DFT results

crystal; space group; case; theory; remark; result
amorphous In-Ga oxide (In:Ga = 3:1); -; "O atom (bonded to 3 In and 1 Ga; 3.17 Å from the defect) at an O vacancy with one H 2.3 Å away (charge -1; as H on metal; the missing O was bonded to 4 In; the metals nearest to the vacant site are Ga at 1.6 Å, In at 2.2 Å, In at 2.3 Å, In at 2.6 Å and In at 3.7 Å)"; r²SCAN; "not checked against measurements; a learned potential made the glass; it may ionize in a larger cell; metals trap two of the electrons, and in HSE06 such forms are almost never as stable as charge +1; without the cell's charged background, about 0.2 eV higher per unit of positive charge; with the core hole its sign may differ"; "O 1s BE shift (initial state only) vs. mean O BE of the defect-free film 0.21 eV; ΔEB(O 1s, initial state) with respect to the same site in the defect-free cell -0.23 eV"
amorphous In-Ga-Zn oxide (In:Ga:Zn = 4:1:1); -; "O atom (bonded to 2 In and 1 Ga; to 2 In and 2 Ga without the defect; 2.51 Å from the defect) at an O vacancy with one H 3.5 Å away (charge -1; as H on metal; the missing O was bonded to 2 In and 1 Ga; the metals nearest to the vacant site are In at 1.7 Å, In at 1.8 Å, In at 2.1 Å, In at 3.0 Å and In at 3.6 Å)"; LAK on r2SCAN geometries; "such values missed their lab check; a learned potential made the glass; it may ionize in a larger cell; metals trap two of the electrons, and in HSE06 such forms are almost never as stable as charge +1"; electric quadrupole coupling constant C_Q of the O-17 nucleus 4.27 MHz
a-InGaZnO₄ cooled at a rate of 270 × 10¹² K/s; -; "In atom (neighbours O at 2.05, 2.06, 2.12, 2.27 and 2.33 Å; nearest metal In at 3.28 Å; 6.58 Å from the defect) at an O vacancy holding one H (charge 0; as H on metal; the missing O was bonded to 2 In and 1 Zn; nearest metals In at 2.0 Å, Zn at 2.1 Å, In at 2.6 Å, Ga at 3.2 Å and Ga at 3.3 Å)"; LAK on r2SCAN geometries; "not checked against measurements; a learned potential made the glass; it may ionize in a larger cell; the isotropic part lacks core polarization; this form is never the stable one in HSE06"; "¹¹⁵In isotropic hyperfine coupling constant 262 MHz; ¹¹⁵In A-tensor principal value (smallest by absolute value) 258 MHz; principal ¹¹⁵In hyperfine coupling constant of intermediate magnitude 258 MHz; ¹¹⁵In HFCC (largest-magnitude principal component) 271 MHz"
a-InGaO (In:Ga = 1:5); -; "In atom (bonded to 5 O and 1 H; to 5 O without the defect; 2.19 Å from the defect) at interstitial H (charge -1; as H on metal; nearest metals Ga at 1.5 Å, In at 2.2 Å, Ga at 2.7 Å, Ga at 3.1 Å and Ga at 3.2 Å)"; r²SCAN; "not checked against measurements; a learned potential made the glass; usually not the lowest form at this charge; without the cell's charged background, about 0.2 eV higher per unit of positive charge; with the core hole its sign may differ"; "In 1s BE shift (initial state only) vs. mean In BE of the defect-free film 0.10 eV; ΔEB(In 1s, initial state) with respect to the same site in the defect-free cell -0.09 eV"
monoclinic ZrO₂; -; Ta(Zr)–Sc(Zr) complex, charge-state-specific ground-state geometry; r²SCAN; not checked against measurements; "defect relaxation volume in charge state -1 at EF = E_VBM -2.2 Å^3; relaxation volume ΔV_rel of the -1 charge state, Fermi energy at the conduction band edge -2.3 Å^3"
IrSi; Pnma; P migration by the interstitial mechanism, at rest P takes a site of Si and pushes that atom out, at the highest saddle for diffusion within the (001) plane, P next to 1 Si and 4 Ir, host Si displaced off the lattice sites; r²SCAN; -; "lower P vibrational frequency ħω normal to the jump path in a rigid host lattice 40 meV; ħω of P (stiffer of two modes perpendicular to the path, fixed host) 65 meV"
clean amorphous HfO₂ after addition of HF at 0.8 nm⁻²; -; recoil ejection of HfF from the surface, recoil group: whole HfF, direction: outward normal, Hf-O bonds to surface: 5, depth of group's Hf below highest atom: 2.00 Å, cell: 1.19 nm², temperature: 0 K; r²SCAN; a learned potential made the glass; "mean d_Hf-O to the surface prior to the kick 2.14 Å; intragroup Hf-F bond length before the kick 1.91 Å; summed Bader atomic charges of the moiety before the momentum kick 1.96 e; pre-recoil Bader charge QB of the Hf that receives the kick 2.66 e; average net atomic charge (Bader) per O atom bonded to it before the recoil is applied -1.31 e"
H2 adsorbed on Ru/Si-terminated CsCl-type RuSi(110) precovered with 15.4 F per nm²; -; 0.97 nm² cell; RPBE//rev-vdW-DF2; "the layer has a lower arrangement that the search missed; the search may have missed a lower arrangement of the layer; may include a further rebuilding of the surface; the layer is metastable; a rough estimate, and no saddle"; E_pen through the adlayer (relative to the gas phase) 1.19 eV
the reaction SiH2CH2CHCH2* → SiHCH2CHCH2* + H* on Ni/Si-terminated NiSi(010) (axes b < a < c); -; -; rev-vdW-DF2; not checked against measurements; surface reaction energy ΔE, each adsorbate in its own cell -0.18 eV
amorphous Al₂O₃ on an amorphous In₃GaZn₂O₈ substrate; -; "added N atom (bonded to 1 O at 1.54 Å, 1 Al at 1.89 Å, 1 Ga at 2.04 Å and 1 In at 2.25 Å; 0.1 Å into the amorphous In3GaZn2O8 from the interface) at an O vacancy with added N (charge +1; 0.1 Å into the amorphous In3GaZn2O8 from the interface) in a stack"; PBEsol ΔSCF on HSE06 geometries; "atoms' shifts narrowly missed their lab check; one small model of the interface; a final state kept from drawing electrons into an empty level"; N 1s BE vs. amorphous In₃GaZn₂O₈ VBM (calibrated to one measured line) 398.06 eV
distorted cubic TaN(100) without adsorbates; -; "C atom (in C3H9Si; bonded to 3 H and Si; C-Si 1.92 Å) of reacted SiMe3(NHSiMe3) (split into C3H10NSi (on Ta) and C3H9Si (on Ta)), surface coverage 0.65 nm⁻²"; r2SCAN ΔSCF on r2SCAN+rVV10 geometries; "not checked against measurements; the thin slab distorts; the surface is metastable, as it has a lower form; the slab is probably too thin, so it may be 0.4 eV off; other products may be lower"; initial-state part of the C 1s shift (relative to C bonded to 3 H and Si in gaseous SiMe3(NHSiMe3), after adding the adsorbate-free surface's work function) 0.47 eV
Ir(111), with a quarter layer of O in fcc hollows (2×2); -; Si atom (bonded to C and 3 Cl) of intact adsorbed SiMeCl3, coverage 0.98 per nm²; RPBE ΔSCF on r2SCAN+rVV10 geometries; "not checked against measurements; at best metastable, as a reacted form is lower"; core-level Si 2p3/2 binding-energy shift (relative to Si bonded to C and 3 Cl in gaseous SiMeCl3, after adding the adsorbate-free surface's work function) -1.05 eV
the reaction SiF2I2* → SiF2I* + I* on Si-terminated hexagonal MoSi2(10-11); -; -; harmonic transition-state theory on optB88-vdW//rev-vdW-DF2; "the same calculation in rev-vdW-DF2 missed its lab check on barriers; the surface itself rearranges"; log10 of the reverse rate coefficient in s⁻¹ per surface site at 300 °C, for unit coverages of the reacting species -2.7
Cu; Fm-3m; V-O pair (V on Cu's site and interstitial O), 108-site supercell; PBEsol on rescaled r2SCAN geometries; "not checked against measurements; only an order of magnitude, with no vibrational entropy"; "common logarithm of the equilibrium pair formation constant at 100 °C (pairs over the product of unbound solutes, each normalised per host atom, at infinite dilution) 16.5; common logarithm of the equilibrium pair formation constant at 400 °C (pairs over the product of unbound solutes, each normalised per host atom, at infinite dilution) 9.5"
Ti₃AlC–monoclinic HfO₂–Ti₃AlC junction with all three layers (001)-oriented; -; "O atom (bonded to 2 Hf at 2.01 to 2.02 Å and 1 Ti at 2.11 Å; 2.9 Å from the defect's centre; 2.1 Å into the monoclinic HfO2(001) from the electrode's outer plane) at interstitial B (0.6 Å outside the electrode's outer plane) in a stack"; r2SCAN ΔSCF; "atoms' shifts narrowly missed their lab check; one small model of the interface; the stack's own moments are left out; the oxide's binding energies are probably too high"; O 1s core-electron binding energy (CEBE) from the Fermi level, with one-line calibration to experiment 530.68 eV
bulk GaAs (F-43m) in which 1.56% of the gallium sites are occupied by hafnium (impurity density 3.4×10²⁰ cm⁻³); -; without spin-orbit coupling, periodic arrangement of neutral dopant atoms, undoped bulk r2SCAN cell dimensions; r²SCAN; "not checked against measurements; dopant states pin the Fermi level, so the carrier count is an estimate"; "Hf contribution to the conduction band minimum 0.1 %; CBM exchange splitting ΔEex (minority − majority) 0.004 eV"